Simulation summary

Formula; Space group; Case; Method; Remark; Result
interstitial metal atom, Pd, in a-SiN:H with hydrogen concentration of 20 at.%; -; +1 charge state, Fermi level at the middle of the gap, averaged over supercells using the most stable site in each; HSE06 on r2SCAN geometries; "not checked against measurements; the glass is a bond-switching model"; solution energy (against a free Pd atom) -1.36 eV
additional yttrium atom in the amorphous Ru50Zr50 matrix; -; largest-void insertion with ionic relaxation, mean of the per-site values; RPBE on r2SCAN geometries; "not checked against measurements; a learned potential made the glass"; "solution energy (against bulk Y) 0.68 eV; solution energy at the easiest hop's saddle (against bulk Y) 2.16 eV"
Al2Pt; Fm-3m; Br at an interstitial site, lowest-energy site, Br kicks out Pt and occupies its site, Br coordinated by 8 Al and 1 Pt, host Pt displaced off-lattice, Br referenced to gas-phase Br2; r2SCAN+rVV10 on rescaled r2SCAN geometries; "not checked against measurements; the lowest interstitial has a host atom off its site, which may take a high barrier to reach; in the undisturbed crystal it would dissolve less, bind to vacancies much more strongly and perhaps move faster"; "solution energy (without zero-point energy) 0.91 eV; solution energy (with zero-point energy from r2SCAN) 0.92 eV"
ZrC; Fm-3m; V_C–O complex, O neighboring 6 Zr, incl. C vacancy formation, μ_O from H2O with H2 as product, μ_C from pure C; r2SCAN+rVV10 on rescaled r2SCAN geometries; not checked against measurements; "solution energy (without zero-point energy) -2.33 eV; solution energy (with zero-point energy from r2SCAN) -2.57 eV"
HfN; Fm-3m; V_N–P complex, phosphorus absorbed from gaseous P2 at a site bordered by 6 Hf, counting the cost of creating the vacancy by moving one N to its elemental phase; r2SCAN meta-GGA; not checked against measurements; "solution energy (without zero-point energy) 2.74 eV; solution energy (with zero-point energy) 2.81 eV"
AlRu; Pm-3m; Sc at the Al position, Δμi ≤ 0 and vacancy E_f ≥ 0 as the only bounds on the rich limits, no limits from other compounds; RPBE on r2SCAN geometries; not checked against measurements; "solution energy (Ru-rich, Sc from bulk Sc) -0.90 eV; solution energy (Al-rich, Sc from bulk Sc) 0.37 eV"
additional rhodium atom in the amorphous Hf2Si2O5N2 matrix; -; charge state 0, averaged over the lowest-energy site in each cell; DD-PBE0 on r2SCAN geometries; "not checked against measurements; a learned potential made the glass"; solution energy (against a free Rh atom) -2.56 eV
amorphous-phase Na2Si2O5; -; one H2O molecule, deepest energy well in a single cell, centered 2.34 Å from the closest atom of the undisturbed matrix, with a closest contact of 1.58 Å between H and O; PBE0-D3(BJ) on r2SCAN+rVV10 geometries; "not checked against measurements; a learned potential made the glass; for the intact gas, which may also react with the glass"; solution energy (from the free gas, negative if bound) -1.26 eV
additional iridium atom in the amorphous Zn2SiO4 matrix; -; +3 charge state, Fermi level at the middle of the gap, averaged over supercells using the most stable site in each; r2SCAN meta-GGA; "not checked against measurements; a learned potential made the glass"; "solution energy (against bulk Ir) 2.83 eV; solution energy (against a free Ir atom) -4.27 eV"
Al3Ru2; I4/mmm; Zr at the Al position, most stable of the symmetry-inequivalent sites, chemical-potential limits from the pure elements or the onset of spontaneous vacancies, other compounds neglected; r2SCAN meta-GGA; not checked against measurements; "solution energy (Ru-rich, Zr from bulk Zr) -1.33 eV; solution energy (Al-rich, Zr from bulk Zr) -0.05 eV"
AlTa2C; P63/mmc; Pd at an interstitial site; optB86b-vdW on r2SCAN geometries; not checked against measurements; solution energy (against bulk Pd) 0.31 eV
Ta4N5; I4/m; V_N–F complex, most favorable of the nonequivalent N sites, F surrounded by 4 Ta and 12 N, counting the cost of creating the vacancy, chemical potentials of F from gaseous F2 and of N from its elemental phase; r2SCAN+rVV10 on rescaled r2SCAN geometries; not checked against measurements; "solution energy (without zero-point energy) -0.16 eV; solution energy (with zero-point energy from r2SCAN) -0.15 eV"
NbSi2; P6222; V_Si–P complex, P adjacent to 5 Nb and 7 Si, including the cost of creating the vacancy, PH3 as P source with H2 as by-product, elemental reservoir for the removed Si; r2SCAN+rVV10 on rescaled r2SCAN geometries; not checked against measurements; "solution energy (without zero-point energy) -0.29 eV; solution energy (with zero-point energy from r2SCAN) -0.48 eV"
NiSi2; Fm-3m; Ag at the Si position, Δμi ≤ 0 and vacancy E_f ≥ 0 as the only bounds on the rich limits, no limits from other compounds; PBEsol on r2SCAN geometries; not checked against measurements; "solution energy (Ni-rich, Ag from bulk Ag) -0.28 eV; solution energy (Si-rich, Ag from bulk Ag) 0.40 eV"
interstitial Y in phosphosilicate glass, one P to every eight Si; -; +2 charge state, Fermi level at the middle of the gap, averaged over supercells using the most stable site in each; r2SCAN meta-GGA; "not checked against measurements; the glass is a bond-switching model; charge or spin leaves the guest in some cells; an electronic state is unsure"; "solution energy (against bulk Y) -1.14 eV; solution energy (against a free Y atom) -5.25 eV"
AlSc; Pm-3m; Ni at the Al position, Δμi ≤ 0 and vacancy E_f ≥ 0 as the only bounds on the rich limits, no limits from other compounds; PBEsol on r2SCAN geometries; not checked against measurements; "solution energy (Sc-rich, Ni from bulk Ni) -0.62 eV; solution energy (Al-rich, Ni from bulk Ni) 0.31 eV"
an extra P atom in amorphous TaC; -; relaxed from the largest voids, mean over sites; PBEsol on r2SCAN geometries; "not checked against measurements; a learned potential made the glass; the glass settled further at some sites"; solution energy (against bulk P) -0.35 eV
an extra Pt atom in amorphous HfO2; -; charge +2, Fermi level at mid-gap, mean over cells' lowest sites; r2SCAN meta-GGA; "not checked against measurements; a learned potential made the glass; the glass settled further in some cells"; "solution energy (against bulk Pt) 2.79 eV; solution energy (against a free Pt atom) -2.88 eV"
WN; Pm-3m; Bi at the W position, Δμi ≤ 0 and vacancy E_f ≥ 0 as the only bounds on the rich limits, no limits from other compounds; optB86b-vdW on r2SCAN geometries; not checked against measurements; "solution energy (W-rich, Bi from bulk Bi) 6.28 eV; solution energy (N-rich, Bi from bulk Bi) 5.20 eV"
extra Y atom in organosilicate glass (SiCOH) with CH2 as a quarter of its bridges; -; +1 charge state, Fermi level at the middle of the gap, averaged over supercells using the most stable site in each; r2SCAN meta-GGA; "not checked against measurements; the glass is a bond-switching model"; "solution energy (against bulk Y) -0.49 eV; solution energy (against a free Y atom) -4.60 eV"
HfC; Fm-3m; Sc at the Hf position, Δμi ≤ 0 and vacancy E_f ≥ 0 as the only bounds on the rich limits, no limits from other compounds; optB86b-vdW on r2SCAN geometries; not checked against measurements; "solution energy (Hf-rich, Sc from bulk Sc) 0.30 eV; solution energy (C-rich, Sc from bulk Sc) -1.12 eV"
Al3Ni2; P-3m1; Li at the Ni position, Δμi ≤ 0 and vacancy E_f ≥ 0 as the only bounds on the rich limits, no limits from other compounds; PBEsol on r2SCAN geometries; not checked against measurements; "solution energy (Ni-rich, Li from bulk Li) 1.61 eV; solution energy (Al-rich, Li from bulk Li) 0.06 eV"
amorphous SiO2 (densified) containing one interstitial Ir atom; -; +3 charge state, Fermi level at the middle of the gap, averaged over supercells using the most stable site in each; DD-PBE0 on r2SCAN geometries; "not checked against measurements; the glass is a bond-switching model"; solution energy (against a free Ir atom) 2.57 eV
Al3Nb; I4/mmm; Ta at the Nb position; RPBE on r2SCAN geometries; not checked against measurements; solution energy (against bulk Ta and bulk Nb) 0.42 eV
amorphous-phase TiSi2O6; -; one NH3 molecule, deepest energy well in a single cell, centered 2.26 Å from the closest atom of the undisturbed matrix, with a closest contact of 1.79 Å between H and O; r2SCAN on r2SCAN+rVV10 geometries; "not checked against measurements; a learned potential made the glass; bonds of the glass change"; solution energy (from the free gas, negative if bound) -1.45 eV
AlIr; Pm-3m; Pd at the Al position; r2SCAN meta-GGA; "not checked against measurements; the ideal crystal is unstable in this method; may not be converged with the cell's size"; solution energy (against bulk Pd and bulk Al) 2.22 eV
AlV2C; P63/mmc; Sn at the Al position; RPBE on r2SCAN geometries; not checked against measurements; solution energy (against bulk Sn and bulk Al) 0.61 eV
an extra Co atom in amorphous GeO2; -; charge +2, Fermi level at mid-gap, mean over cells' lowest sites; r2SCAN+rVV10 on r2SCAN geometries; "not checked against measurements; a learned potential made the glass"; "solution energy (against bulk Co) 0.13 eV; solution energy (against a free Co atom) -4.77 eV"
CoSi2; Fm-3m; Rh at an interstitial site; PBEsol on r2SCAN geometries; "not checked against measurements; it pushes an atom of Co off its site"; solution energy (against bulk Rh) -0.81 eV
ZrN; Fm-3m; vanadium at an interstitial site; r2SCAN meta-GGA; not checked against measurements; solution energy (against bulk V) 7.78 eV
Ta5N6; P63/mcm; Rh at the Ta position, most favorable crystallographically distinct site; r2SCAN meta-GGA; "not checked against measurements; the ideal crystal is unstable in this method"; solution energy (against bulk Rh and bulk Ta) 2.87 eV
VN; P-6m2; La on V's site; PBEsol on r2SCAN geometries; not checked against measurements; solution energy (against bulk La and bulk V) 7.45 eV